Sc5Bi (Cmmm) / r2SCAN / electron occupation of the 3d subshell per scandium atom: 1.9 / occupied Sc 3d band center relative to the Fermi level: -1.09 eV / electron occupation of the 6s subshell per bismuth atom: 1.7 / occupied Bi 6s band center relative to the Fermi level: -11.71 eV / electron occupation of the 6p subshell per bismuth atom: 4.0 / occupied Bi 6p band center relative to the Fermi level: -3.46 eV
Ti3Rh2Cu (Cmmm) / r2SCAN / electron occupation of the 3d subshell per titanium atom: 2.8 / occupied Ti 3d band center relative to the Fermi level: -2.43 eV / electron occupation of the 4d subshell per rhodium atom: 8.3 / occupied Rh 4d band center relative to the Fermi level: -3.63 eV / electron occupation of the 3d subshell per copper atom: 9.7 / occupied Cu 3d band center relative to the Fermi level: -3.56 eV